Computed values

Br₂Cu₃O₄Sr₂ (I4/mmm, no. 139) by MACE-MPA-0 (machine-learned potential) → ΔEf -1.58 eV per atom
As₅Ga₄In₂Sb (P3m1, no. 156) by DFT (r2SCAN) → ΔEf -0.34 eV per atom